Crystal	Case	Method	Result
second TS in the Si-Ge bond-breaking reaction of the SiGe model cluster SiF3-Ge(SiH3)3 with HF2⁻(aq)	3 further explicit waters, etchant at 1 mol/L, associative path; at this point: Si-F forms and H transfer	ωB97M-V/SMD//B3LYP-D4	Si-Ge Wiberg bond order (bond to the leaving group) 0.80; IAO net charge q(Si) of the central atom 1.75 e; IAO charge q(Ge) of the leaving atom -0.36 e; bond order (Wiberg) of the nascent Si–F bond 0.13
intermediate in the aqueous oxidation of the Si-Ge bond of Si(OH)2-Ge on an edge of a ten-atom cage cut from silicon and capped with H, as on a (100) face, with Si elsewhere (a cluster model of SiGe) by HO2⁻	3 further explicit waters, etchant at 1 mol/L, multistep oxidation; at this point: adduct	ωB97M-V/SMD//B3LYP-D4	Si-Ge Wiberg bond order (bond to the leaving group) 0.63; IAO net charge q(Si) of the central atom 1.31 e; IAO charge q(Ge) of the leaving atom -0.29 e
second transition state in the aqueous oxidation of the Si-Ge bond of Si(OH)2F-GeH3 (a cluster model of SiGe) by peracetic acid	3 further explicit waters, etchant at 1 mol/L, multistep oxidation; at this point: Ge-O forms, Si-Ge breaks, O-O breaks and H transfer	ωB97M-V/SMD//B3LYP-D4	Si-Ge Wiberg bond order (bond to the leaving group) 0.67; IAO net charge q(Si) of the central atom 1.67 e; IAO charge q(Ge) of the leaving atom 0.16 e